| Compound | Case | Method | Remark | Hf-177 isotropic HFCC [MHz] | ¹⁷⁷Hf anisotropic hyperfine parameter b (A∥ = a + 2b) [MHz] |
|---|---|---|---|---|---|
| monoclinic HfO2 | oxygen vacancy defect adjacent to a substitutional lanthanum impurity at the hafnium site, charge +2, spin 1/2, on the O site with 3 Hf at a mean 2.08 Å, about C1 symmetry, nucleus: Hf with 7 O at 2.03 to 2.59 Å, 2.59 Å from the atom with the most spin | HSE06 hybrid DFT | the isotropic part lacks core polarization | -4.24 | 0.17 |